Computed values

amorphous Al2O3 surface with an OH density of 7.2 nm⁻², Mo(CO)6 adsorbed on a full inhibitor layer of benzotriazole (bound by benzotriazole + OH* → C6H4N3* + H2O; 3.6 per nm²), less one molecule per cell,, lateral cell area 1.11 nm², under 10 Pa of gas; transition-state theory on rev-vdW-DF2//r2SCAN+rVV10 (remark: not checked against measurements; one patch of a glass that a learned potential made; the slab has a lower form; with estimated vibrations); log10 θeq of the intact molecule at 250 °C, neglecting reactions: -8.3
amorphous SiO2 surface with an OH density of 4.1 nm⁻², tetrakis(dimethylamido)zirconium adsorbed on a full inhibitor layer of (dimethylamino)trimethylsilane (bound by SiMe3(NMe2) + H* → SiC3H9* + C2H7N; 2.8 per nm²), less one molecule per cell,, lateral cell area 1.45 nm², under 10 Pa of gas; transition-state theory on HSE06-D3(BJ)//r2SCAN+rVV10 (remark: not checked against measurements; one patch of a glass that a learned potential made; the slab has a lower form; with estimated vibrations); log10 θeq of the intact molecule at 250 °C, neglecting reactions: -7.8
amorphous Si3N4, surface groups: 4.3 NH2/nm² + 4.3 NH/nm², HfI4 adsorbed on a full inhibitor layer of acetic acid (bound by AcOH + NH2* → C2H3O2* + NH3; 4.3 per nm²), less one molecule per cell,, lateral cell area 1.16 nm², under 10 Pa of gas; transition-state theory on HSE06-D3(BJ)//r2SCAN+rVV10 (remark: not checked against measurements; one patch of a glass that a learned potential made; the slab has a lower form; with estimated vibrations); log10 θeq of the intact molecule at 250 °C, neglecting reactions: 0.0
clean TiN (100) facet, methanethiol adsorbed, lateral cell area 1.16 nm², under 10 Pa of gas; transition-state theory on optB88-vdW//r2SCAN+rVV10 (remark: not checked against measurements); log10 θeq of the intact molecule at 250 °C, neglecting reactions: -5.0
clean (110) surface of tungsten, Mo(CO)6 adsorbed on a full inhibitor layer of trimethylamine (bound by NMe3 → C3H8N* + ½ H2; 3.4 per nm²), less one molecule per cell,, lateral cell area 1.48 nm², under 10 Pa of gas; transition-state theory on optB88-vdW//r2SCAN+rVV10 (remark: not checked against measurements; with estimated vibrations); log10 θeq of the intact molecule at 250 °C, neglecting reactions: -8.4
amorphous HfO2 surface with an OH density of 6.7 nm⁻², (cyclopentadienyl)tris(dimethylamido)hafnium adsorbed on a full inhibitor layer of (dimethylamino)trimethylsilane (bound by SiMe3(NMe2) + H* → SiC3H9* + C2H7N; 2.5 per nm²), lateral cell area 1.19 nm², under 10 Pa of gas; transition-state theory on r2SCAN+rVV10 (remark: not checked against measurements; one patch of a glass that a learned potential made; with estimated vibrations); log10 θeq of the intact molecule at 250 °C, neglecting reactions: -7.8
clean (0001) surface of ruthenium, Hf(NO3)4 adsorbed on a full inhibitor layer of butanethiol (bound by BuSH → C4H9S* + ½ H2; 5.7 per nm²), lateral cell area 1.57 nm², under 10 Pa of gas; transition-state theory on r2SCAN+rVV10 (remark: not checked against measurements; the adsorbed precursor is ionized, so this holds only at about one per cell; with estimated vibrations); log10 θeq of the intact molecule at 250 °C, neglecting reactions: -7.2